With HSE06 hybrid DFT, we obtain for monoclinic Bi2Si2O7 in C2/m, monoclinic (+0.5% biaxial strain in the (001) plane) a CBM effective mass of 0.74 m_e.
With TASK, we obtain for COSe in R3m (+4.5% biaxial strain in the (10-10) plane, other dimensions held) a calculated direct gap E_g,dir of 5.495 eV.
With r2SCAN+D3(BJ), we obtain for monoclinic C2N2O6S2 in C2/c, monoclinic (remark: doubtful) a CBM effective mass of 4.39 m_e.
Calculations on Ni2CoCuIn8 in P422 (on the lattice of Ni2AgCuIn8) with r2SCAN+rVV10 yield a near-Fermi-level density of states (DOS, window half-width ≈ 0.4 eV) of 0.573 states/eV per atom.
Calculations on orthorhombic dichromium phosphide (Cr2P) in Pnma, orthorhombic with rev-vdW-DF2 (remark: doubtful: it includes the strain energy of another functional's geometry) yield a ΔE_f of -0.36 eV atom⁻¹.
With DFT (PBEsol), we obtain for orthorhombic Ru3Mn in Pmmn, orthorhombic (remark: doubtful) a near-Fermi-level density of states (DOS, window half-width ≈ 0.2 eV) of 0.916 states/eV per atom.
With MACE-MPA-0 (machine-learned potential), we obtain for tetragonal Cu3MoTi4 in P4/mmm, tetragonal an elastic stiffness constant C44 of 55.01 GPa, a Poisson's ratio ν_H in the Hill approximation of 0.342, a longitudinal wave velocity of the polycrystalline aggregate of 5.301 km s⁻¹, an isotropic aggregate V_S of 2.598 km s⁻¹ and a Debye temperature (elastic) of 352.9 K.
Calculations on orthorhombic Ni2PtRu3 in Pmma, orthorhombic with DFT (PBEsol) yield a near-Fermi-level density of states (DOS, window half-width ≈ 0.4 eV) of 1.449 states/eV per atom.
Calculations on spinel magnesium orthogermanate with TASK yield a CBM effective mass of 0.41 m_e.
With DFT-LDA, we obtain for hexagonal Cu3Pd5 in P63/mcm, hexagonal a near-Fermi-level density of states (DOS, window half-width ≈ 0.4 eV) of 1.203 states/eV per atom.
Calculations on cubic NbPbSrNaO6 in F-43m, cubic with r2SCAN meta-GGA (remark: doubtful) yield a hole conductivity effective mass (directional harmonic mean) of 1.483 m_e.
With HSE06+D3, we obtain for monoclinic ZrW2S5Te in Cm, monoclinic a calculated direct gap E_g,dir of 0.854 eV.